First-principles data

F-43m AlP with [Cd_Al] = 1.5×10²¹ cm⁻³ (6.25% of Al sites), neutral dopant in a -43m configuration, repeated periodically, cell clamped at the dopant-free r2SCAN lattice
functional: r2SCAN
remark: not checked against measurements
mean nearest-neighbor distance of Cd: 2.517 Å
displacement of Cd from the lattice site: 0.00 Å
mean nearest-neighbor distance of the replaced atom in the undoped host: 2.372 Å